First-principles data

With PET-OMat-S (machine-learned potential), we obtain for Sc2HfN in Immm (+1.2% biaxial strain in the (001) plane) (remark: without LO-TO splitting) a highest zone-center phonon of 484 cm⁻¹.
With r2SCAN meta-GGA, we obtain for Zr8AsP3 in I4mm a density of states within about 0.4 eV of the Fermi level of 0.548 states/eV per atom, a highest zone-centre vibration of the computed cell of 322.1 cm⁻¹ and an energy of mixing from Zr2As and Zr2P in the P4/nmm structure of 3.823 meV/atom.
Calculations on CdSe in R3m with r2SCAN meta-GGA (remark: doubtful) yield a mean electronic relative permittivity of 6.477 and a long-wavelength refractive index (mean over directions) of 2.545. Experiment gives CdSe (P63mc) a refractive index of 2.5 (infrared transparency range). Experiment gives CdSe (wurtzite, P63mc) an electronic permittivity of 6.35.
With r2SCAN+D3(BJ), we obtain for As3PTe6 in Cm an electron effective mass of 0.23 electron masses.
With PBEsol+DMFT, we obtain for Zr2Ti2CoIrSi4 in C222 a largest lasting moment of a d shell in the paramagnet of 0.392 μB, a largest instantaneous moment of a d shell of 1.628 μB and a mass enhancement of the quasiparticles of 1.287.
Calculations on Mo6BGe2 in P-31m with LAK (remark: doubtful: it includes the strain energy of another functional's geometry) yield a formation energy of 0.27 eV per atom.
With PBEsol0, we obtain for BaZrSb2O8 in P-3m1 an elastic constant C33 of 92.14 GPa, an elastic constant C44 of 22.54 GPa, a Poisson's ratio (Hill average) of 0.321, a longitudinal speed of sound in a polycrystal of 4.570 km/s, a transverse speed of sound in a polycrystal of 2.349 km/s and an elastic Debye temperature of 301.7 K.
Calculations on niobia (Nb2O5) in Fdd2 with r2SCAN meta-GGA (remark: doubtful: it relaxed to a cell whose proportions differ from the given one's by over 8%; without LO-TO splitting) yield a highest zone-center phonon of 1000 cm⁻¹. Experimentally, Nb2O5 (H, P2/m) has a highest zone-centre phonon of 995 cm⁻¹ (298 K).
Calculations on Sr3InO in Pm-3m (+2% biaxial strain in the (001) plane, other dimensions held) with HSE06 hybrid DFT (remark: without LO-TO splitting) yield a highest zone-center phonon of 220 cm⁻¹.
With r2SCAN meta-GGA, we obtain for L12 PtCu3 a lattice constant a of 3.684 Å, a density of 12.81 g/cm³, a mean distance to the nearest neighbour of 2.605 Å and a mean distance from Cu to its 12 nearest neighbours of 2.605 Å. When PtCu3 (Pm-3m) is measured, a = 3.717 Å (cubic).
Calculations on FrRbAg2Te2 in P-3m1 (at 1.5 GPa) with AM05 yield a lowest optical phonon at the zone centre (negative if imaginary) of 37.65 cm⁻¹.
With CHGNet 0.3.0 (machine-learned potential), we obtain for Pt4AlGa3Ge4 in P-43m (+2% uniaxial strain along [001]) an energy relative to the unstrained cell of -0.287 meV/atom and a uniaxial stress, positive in tension of -0.393 GPa.